r2SCAN ΔSCF gives a Ga atom (with a share of the trapped electrons; neighbours O at 1.86, 1.89 and 1.95 Å; nearest metal Ga at 2.58 Å; 1.44 Å from the defect) at an O vacancy holding one H (charge -1; as H on metal; the missing O was bonded to 2 Ga and 1 Zn; nearest metals Ga at 1.4 Å, Ga at 1.4 Å, Zn at 1.9 Å, Ga at 3.8 Å and In at 3.8 Å) in InGaZnO4 (amorphous, low density, 5.24 g/cm³) (remark: not checked against measurements; a learned potential made the glass; metals trap two of the electrons, and in HSE06 such forms are almost never as stable as charge +1; without the cell's charged background, about 0.2 eV higher per unit of positive charge) a Ga 2p core-level binding energy shift relative to the Ga average in the defect-free film of -0.41 eV.